Computed values

Within rev-vdW-DF2, Ag1 Cu1 V10 [#12] (remark: doubtful: it includes the strain energy of another functional's geometry) is found to have a formation energy from the elements of 0.11 eV/atom. CsAuCdTe2 [Cmme] was studied in DFT-HSE06, where its formation energy from the elements equals -0.72 eV/atom. Within vdW-DF-cx, Ca1 Pb1 Sn2 Te4 [#10] (remark: doubtful: it includes the strain energy of another functional's geometry) is found to have a formation energy from the elements of -0.65 eV/atom. Within DFT-HSE06, Au1 Pd2 Sn2 [#164] is found to have a formation energy from the elements of -0.49 eV/atom. Al1 P1 Se4 [#82] was studied in DFT-r2SCAN, where its formation energy from the elements equals -0.48 eV/atom. Ag1 Al1 Te2 [#156] was studied in DFT-HSE06, where its formation energy from the elements equals -0.36 eV/atom. NaLiZnPbSe4 [Pc] was studied in DFT-HSE06, where its formation energy from the elements equals -0.78 eV/atom. C1 N1 O1 Rb1 [#160] was studied in WC, where its formation energy from the elements equals -1.02 eV/atom. Within DFT-r2SCAN, As1 Au1 S1 [#62] is found to have a formation energy from the elements of 0.01 eV/atom. Hg3 S2 Se1 Te1 Zn1 [#8] was studied in DFT-PBEsol, where its formation energy from the elements equals -0.28 eV/atom. Within DFT-PBEsol, Cd1 O2 Rb2 [#72] is found to have a formation energy from the elements of -1.11 eV/atom. ScTaAg8 [P4/m] was studied in r²SCAN+SOC, where its formation energy from the elements equals 0.08 eV/atom. Within MACE-MPA-0 (machine-learned potential), LiTiPtIn [F-43m] is found to have a formation energy from the elements of -0.65 eV/atom. Within rVV10, Br2 Cd1 Ge1 O2 Sn1 [#8] is found to have a formation energy from the elements of -1.23 eV/atom. LiScNiGe [F-43m] was studied in WC, where its formation energy from the elements equals -0.67 eV/atom. Within DFT-HSE06, Al4 Cu1 Zn1 [#141] (remark: doubtful: it includes the strain energy of another functional's geometry) is found to have a formation energy from the elements of -0.05 eV/atom.